molybdenum on the silicon site near the a-SiO2/1L-MoS2 interface (distance to interface 2 = 5.3 Å, in a-SiO2, O coordination number 4) was studied in HSE06+D3(BJ) (remark: one site in one model; this method missed its lab check), where its isotropic Mo-95 hyperfine coupling of the atom with the most spin (charge state 0) equals 105.0 MHz.